DFT results

According to r2SCAN+rVV10//PBE0-D3(BJ), the gas-phase reaction Al(C2H5)Br2 → Al(C2H5)Br + Br (remark: not checked against measurements) has a reaction enthalpy at 298 K of 418.7 kJ/mol.
At the ωB97M-V/SMD//B3LYP-D4 level, the first transition state in the aqueous cleavage of the Si-O bond of Si(OH)3-OAs(OH)2 (a cluster model of arsenic-doped oxide) by acid hydrolysis with H3O⁺ (3 further explicit waters, etchant at 1 mol/L, associative path; at this point: Si-O forms and H transfer) shows a Si–O(leaving group) Wiberg bond index of 0.53, an IAO partial charge of the central Si of 1.89 e, an IAO partial charge of the leaving oxygen atom of -0.80 e and a forming-bond Si–O Wiberg index of 0.23.
At the r2SCAN+rVV10 level, the reaction O-H* + HfCp2Cl2 → O-Hf(C5H5)Cl2* + CpH (HfCp2Cl2 = dichlorobis(cyclopentadienyl)hafnium) on a-Ta2O5 (4.7 OH/nm²) (1.27 nm² cell) (remark: one patch of a glass that a learned potential made; the slab has a lower form) shows a d_Hf-O (new bond, product state) of 1.90 angstrom.
At the r2SCAN+rVV10 level, zinc blende GaN with Be on 4.17% of the cation sites and O on 4.17% of the anion sites (stress-free, one quasi-random Ga46Be2N46O2 cell) shows a V/N_cation of 22.34 Å3.
According to PBEsol (partly with r2SCAN force constants) + T-matrix and Boltzmann transport, the Ni_Mg defect in MgO (neutral, 2 unpaired electrons, 1e20 defects/cm³) (remark: the same calculation in r2SCAN missed its lab check; leaves out scattering by the defect's spin or reorientation) has a mean phonon-defect scattering rate at 2 THz (force-constant perturbation only) of 0.024 ns⁻¹, a mean phonon-defect scattering rate at 3 THz (force-constant perturbation only) of 0.12 ns⁻¹, a mean phonon-defect scattering rate at 4 THz (force-constant perturbation only) of 0.40 ns⁻¹, a mean phonon-defect scattering rate at 6 THz (force-constant perturbation only) of 2.2 ns⁻¹, a mean phonon-defect scattering rate at 8 THz (force-constant perturbation only) of 13 ns⁻¹ and a mean phonon-defect scattering rate at 12 THz (force-constant perturbation only) of 26 ns⁻¹.
According to ωB97M-V//ωB97X-D3(BJ), the gas-phase dissociation CHF2O → COF2 + H (parent molecule: difluoromethoxy radical) (remark: not checked against measurements) has a bond dissociation energy at 0 K of 0.21 eV.
At the LAK with a full core hole on r2SCAN geometries level, an O atom (neighbours In at 2.16 Å (which has 5 O), In at 2.16 Å (5 O), In at 2.17 Å (5 O), In at 2.24 Å (7 O)) in amorphous In2O3 (defect-free, quenched sample 1, rearranged to a lower form, 1 eV broadening, energy scale calibrated to ZnO's measured peak) (remark: not checked against measurements; a learned potential made the glass) shows an O K-edge absorption cross section at the 1st of 4 peaks of 1.18 Mb, a σ_peak (O K-edge, 2nd of 4 peaks) of 0.63 Mb, a σ_abs at the 3rd of 4 O K-edge peaks of 0.69 Mb and an O K-edge NEXAFS peak height (absolute cross section, 4th of 4 peaks) of 0.37 Mb.
According to r2SCAN-D4/SMD//B3LYP-D4, the aqueous cleavage of the Si-N bond of Si(OH)2-NH in the ring Si(OH)2NH(SiH2NH)2 (a cluster model of silicon nitride) by F⁻ (3 further explicit waters, etchant at 1 mol/L, associative path) (remark: this method missed its lab check; in ωB97M-V/SMD it lies below a neighboring minimum, so is no barrier from that side) has a Gibbs free energy of TS3 (Si-N bond cleavage and H transfer) relative to the separated reactants at 25 °C of 49.3 kJ/mol.
At the ωB97M-V/SMD//B3LYP-D4 level, the cleavage of the Ge–Si bond by aqueous OH⁻ in the Ge(SiH3)3-SiH3 cluster model of SiGe (3 further explicit waters, etchant at 1 mol/L, direct path with no adduct) (remark: this method missed its lab check; ωB97M-V's barriers for Ge and SiGe are far above those from measured etch rates) shows an overall free-energy barrier ΔG‡ (25 °C, largest climb from the reactants or any earlier minimum) of 133.6 kJ/mol, a log10 k (Eyring, per bond, k in s⁻¹, 25 °C, 1 M etchant) of -10.6 and a log_10 of the second-order transition-state theory rate constant per bond in M⁻¹ s⁻¹ (25 °C, dilute limit) of -10.6.
At the B2GP-PLYP-D3(BJ)//ωB97X-D3(BJ) level, the dissociative attachment of a free electron to MoCl5(SH) (gas phase, products MoCl4(SH)⁻ and Cl) (remark: not checked against measurements) shows a thermodynamic energy threshold E_thr at 0 K of -2.30 eV.
At the DFT-r2SCAN level, the Fe_Al defect in AlN shows a d_min(Fe–N), q = +2 of 1.84 angstrom, an off-centre displacement of the Fe atom at charge +2 of 0.03 angstrom, a d_min(Fe–N), q = +1 of 1.87 angstrom, an off-centre displacement of the Fe atom at charge +1 of 0.01 angstrom, a d_min(Fe–N), q = 0 of 1.96 angstrom and an off-centre displacement of the Fe atom at charge 0 of 0.00 angstrom.
At the optB88-vdW//r2SCAN+rVV10 level, the reaction C2H5S* + H2O → EtSH + OH* at a full inhibitor layer of ethanethiol (bound by EtSH → C2H5S* + ½ H2; 6.1 per nm²) on clean Cu(111) surface (1.48 nm² cell) (remark: r2SCAN+rVV10 missed its lab check on layers' densities and losses; a lower path may exist) shows an activation energy from the adsorbed state of 0.97 eV and a ΔE‡ relative to the separated reactants of 0.83 eV.
At the HSE06 ΔSCF on r2SCAN+rVV10 geometries level, an O atom (in Cl3HMoO; bonded to H and Mo; accepting an H bond from O, donating an H bond to O) of the adsorbed product of the step O-MoCl4* + H2O → O-MoCl3(OH)* + HCl (earlier: MoCl5 binds at O-H and loses Cl as HCl) on (101)-oriented α-cristobalite SiO2 with a single-silanol surface concentration of 4.9 × 10¹⁴ cm⁻² (coverage 0.61 per nm²) (remark: not checked against measurements; the product may have lower forms) shows a shift in O 1s core ionisation energy relative to oxygen attached to 2 H in H2O gas of -2.08 eV.
At the DFT-PBEsol level, a 6-atom Ni cluster on bare β-Si3N4(0001) (lowest form found, unreacted with the surface) (remark: the same calculation in r2SCAN+rVV10 missed its lab check; the surface is metastable, as it has a lower form) shows a −E_form per atom of the adsorbed cluster, relative to isolated adatoms (positive = stable) of -0.08 eV, an E/atom above the bulk metal of 0.42 eV, a per-atom atomization energy of the supported cluster, to free atoms and the bare surface of 5.04 eV, a dissociation energy into adsorbed 4-atom and 2-atom clusters of -0.19 eV and a dissociation energy into adsorbed 3-atom and 3-atom clusters of 0.04 eV.
At the DFT-r2SCAN level, interstitial H in amorphous Ga-Zn oxide (Ga:Zn = 1:1) (charge -1, as a hydroxyl whose O is bonded to Zn at 2.01 Å, Ga at 2.03 Å, Zn at 2.07 Å, with the next O 1.55 Å from H) (remark: a learned potential made the glass; this method's wavenumbers just missed their lab check) shows a harmonic O–H stretch wavenumber of 2744 1/cm, an O–H bond length of 1.015 angstrom and a H Bader charge of 0.63 e.
At the HSE06//r2SCAN+rVV10 level, initially bare m-HfO2(-111) after adsorption of 1.5 HBr/nm² (1.31 nm² cell) shows a ΔE_vac vs. the unmodified surface (referenced to the potential deep in the slab) of 0.19 eV.